compound	space group	method	remark	result
SiGe	P-6m2	PET-OMAD-S (machine-learned potential)	-	bulk elastic modulus 75 GPa
Ti₄ZrMo₃C₄	R3m	PET-MAD-S 1.6 (machine-learned potential)	doubtful: the cell is unstable against strain in DFT	Voigt–Reuss–Hill shear modulus 69.78 GPa; Hill Young's modulus EH 185.0 GPa; single-crystal elastic constant C11 278.3 GPa; single-crystal elastic constant C12 135.2 GPa; single-crystal elastic constant C13 108.9 GPa; single-crystal elastic constant C33 329.9 GPa